formula, space group, system, functional, ΔE_f [eV]
Zr3Ag4Ge2, P31m, "neutral Ge vacancy, 27-atom cell, from the pure elements", PBE, 2.68